DFT results

compound & system & method & remark & result \\
\hline
hydroxylated hexagonal La2O3(0001), with 10.0 OH per nm² & reaction Ru(tmm)(CO)3 → Ru(tmm)(CO)2* + CO (Ru(tmm)(CO)3 = tricarbonyl(trimethylenemethane)ruthenium), 1.20 nm² cell & HSE06-D3(BJ)//r2SCAN+rVV10 & r2SCAN+rVV10 missed its lab check on barriers; a lower path may exist; other bonds change too; the slab has a lower form; the surface has many forms, and lower ones may exist & transition-state energy referenced to the reactants at infinite separation 0.65 eV \\
wurtzite CoO(0001) with 5.7 bridging OH per nm² (a model of cobalt's native oxide), carrying the product of Ru(tmm)(CO)3 → C7H5O3Ru* + H* (by C-H scission, and then H2O leaves to the gas, taking the surface's OH with it) & reaction Ru(CO)3(C4H5)* + H2 → Ru(CO)2(C4H5)(H2)* + CO, A = 1.40 nm², P = 10 Pa & transition-state theory on r2SCAN+rVV10 & not checked against measurements; a lower path may exist; the precursor's own reaction is doubtful & E_a(from adsorbed state, 250 °C) in the Arrhenius rate law 1.86 eV; log10 of the pre-exponential factor for the reaction from the adsorbed state in s⁻¹ at 250 °C 11.1; base-10 logarithm of the unimolecular rate constant from the adsorbed state in s⁻¹ at 250 °C -6.8; common logarithm of the rate coefficient for the reverse process (per second) at 250 °C 8.4; log10 γ (γ = reaction probability per collision) at 250 °C -17.9 \\
bare Cu(111) & dicarbonyl(cyclopentadienyl)cobalt adsorbed on a full inhibitor layer of butanethiol (bound by BuSH → C4H9S* + ½ H2; 6.1 per nm²), less one molecule per cell,, 1.48 nm² cell & transition-state theory on optB88-vdW//r2SCAN+rVV10 & not checked against measurements; with estimated vibrations & log10 of the molecular desorption rate constant in s⁻¹ at 150 °C 10.8; log10 of the molecular desorption rate constant in s⁻¹ at 250 °C 12.0; log10 of the molecular desorption rate constant in s⁻¹ at 350 °C 12.8 \\
clean (110)-oriented RuO2 surface & HfCl4 adsorbed, A = 1.18 nm² per cell & RPBE//r2SCAN+rVV10 & not checked against measurements; its electronic state is in doubt; r2SCAN+rVV10's magnetism here may be an artefact & energy of molecular adsorption, with negative values meaning bound -1.09 eV \\
a-HfO2 slab with 6.7 surface OH per nm² & full inhibitor layer of (dimethylamino)dimethyl(3,3,3-trifluoropropyl)silane (bound by SiMe2(C2H4CF3)(NMe2) + H* → SiC5H10F3* + C2H7N), grafting density 1.7 molecules/nm², 1.19 nm² simulation cell & HSE06-D3(BJ)//r2SCAN+rVV10 & r2SCAN+rVV10 missed its lab check on layers' densities and losses; one patch of a glass that a learned potential made & layer-averaged reaction energy per molecule -1.36 eV \\
bare TiN(100) & reaction GaMe3 → GaMe2* + Me* (GaMe3 = trimethylgallium) at a full inhibitor layer of butanethiol (bound by BuSH → C4H9S* + ½ H2; 5.6 per nm²), 1.78 nm² cell & r2SCAN+rVV10 & not checked against measurements; from a constrained structure, not a true saddle; the inhibitors move aside, over an unknown barrier; the reference layer relaxed to a lower form & transition-state energy referenced to the reactants at infinite separation 2.99 eV; ΔE_TS, inhibited minus uninhibited surface, each at its best site 3.18 eV \\
bare noncrystalline Al2O3 & reaction Ru(tmm)(CO)3 → Ru(tmm)(CO)2* + CO (Ru(tmm)(CO)3 = tricarbonyl(trimethylenemethane)ruthenium) at a full inhibitor layer of (dimethylamino)trimethylsilane (bound by SiMe3(NMe2) → SiC4H12N* + CH3*; 0.9 per nm²), A = 1.11 nm², P = 10 Pa & transition-state theory on rev-vdW-DF2//r2SCAN+rVV10 & not checked against measurements; an unconfirmed saddle; one patch of a glass that a learned potential made; with estimated vibrations & E_a(from adsorbed state, 250 °C) in the Arrhenius rate law 1.60 eV; base-10 logarithm of the unimolecular rate constant from the adsorbed state in s⁻¹ at 250 °C -2.5; common logarithm of the rate coefficient for the reverse process (per second) at 250 °C 11.1; log10 γ (γ = reaction probability per collision) at 250 °C -13.5 \\
a-SiO2 slab with 4.1 surface OH per nm² & HfCl4 adsorbed on a full inhibitor layer of phenylphosphonic acid (bound by PhPO3H2 + OH* → PC6H6O3* + H2O; 3.4 per nm²), less one molecule per cell,, A = 1.45 nm² per cell & r2SCAN+rVV10 & not checked against measurements; one patch of a glass that a learned potential made; the slab has a lower form & energy of molecular adsorption, with negative values meaning bound -1.87 eV \\
AlN(0001), with NH2 on three in four of the top Al atoms and NH3 on the rest, carrying the product of Ru(chd)(CO)3 → Ru(chd)(CO)2* + CO & reaction Ru(chd)(CO)2* + H2 → Ru(chd)(CO)(H2)* + CO (with further changes of bonds), A = 1.00 nm² per cell & HSE06-D3(BJ)//r2SCAN+rVV10 & not checked against measurements; a higher saddle may lie on the way; the ligand could probably leave far faster unaided; the polar slab has an unscreened field; the reference surface relaxed to a lower form; the saddle may be that of another motion; the surface rearranged as it relaxed & transition-state energy referenced to the reactants at infinite separation 1.87 eV \\
amorphous Si2N2O substrate exposing 1.7 NH2, 3.4 OH and 3.4 NH sites per square nanometer & reaction N-H* + Hf(NMe2)4 → N-Hf(NMe2)3* + HNMe2 (Hf(NMe2)4 = tetrakis(dimethylamido)hafnium) at a full inhibitor layer of (dimethylamino)trimethylsilane (bound by SiMe3(NMe2) + H* → SiC3H9* + C2H7N; 2.5 per nm²), less one molecule per cell,, A = 1.18 nm², P = 10 Pa & transition-state theory on rev-vdW-DF2//r2SCAN+rVV10 & not checked against measurements; its edge-sharing tetrahedra may be unusually reactive; one patch of a glass that a learned potential made; the slab has a lower form; with estimated vibrations & log10 of the site-normalised net rate (s⁻¹) at 150 °C, parallel reactions not considered -20.2; log10 of the site-normalised net rate (s⁻¹) at 250 °C, parallel reactions not considered -18.1; log10 of the site-normalised net rate (s⁻¹) at 350 °C, parallel reactions not considered -16.6 \\
bare W(110) surface & reaction Mo(PhEt)2 → C16H19Mo* + H* (by C-H scission; Mo(PhEt)2 = bis(ethylbenzene)molybdenum) at a full inhibitor layer of butanethiol (bound by BuSH → C4H9S* + ½ H2; 6.1 per nm²), less one molecule per cell,, A = 1.48 nm² per cell & optB88-vdW//r2SCAN+rVV10 & not checked against measurements; a structure isn't fully relaxed; the reference layer relaxed to a lower form & ΔE_rxn (separated reactants → adsorbed products) 0.72 eV \\
Si0.5Ge0.5(100) with OH on each dimer's Si and H on its Ge, on alternate sides of the row & reaction Ge-H* + Ru(EtCp)2 → Ge-Ru(EtCp)* + EtCpH (Ru(EtCp)2 = bis(ethylcyclopentadienyl)ruthenium) at a full inhibitor layer of (dimethylamino)trimethylsilane (bound by SiMe3(NMe2) + H* → SiC3H9* + C2H7N; 3.3 per nm²), A = 1.22 nm², P = 10 Pa & transition-state theory on HSE06-D3(BJ)//r2SCAN+rVV10 & not checked against measurements; a structure isn't fully relaxed; from a constrained structure, not a true saddle; one random arrangement of the alloy; the final products' energy is unknown; with estimated vibrations & log10 of the site-normalised net rate (s⁻¹) at 150 °C, parallel reactions not considered -74.4; log10 of the site-normalised net rate (s⁻¹) at 250 °C, parallel reactions not considered -60.3; log10 of the site-normalised net rate (s⁻¹) at 350 °C, parallel reactions not considered -50.8 \\